First-principles data

Task: estimate the DFT-r2SCAN result for rock-salt silver monofluoride(111) (terminated by half a layer of F, with Ag beneath).
Answer: γ$_{surf}$ 0.5 J/m^2

Q: What does DFT-r2SCAN give for orthorhombic dicalcium silicide(100) (Ca-terminated, with Ca beneath)?
A: The γ$_{surf}$ is 0.9 J/m^2.